Calculated properties

In6BiSb2Te2Se [C2/m] by GAM (remark: doubtful: the cell and its end members may not have kept one structure) => energy of mixing from In6Sb3Te2Se and In6Bi3Te2Se in the C2/m structure -0.649 meV/atom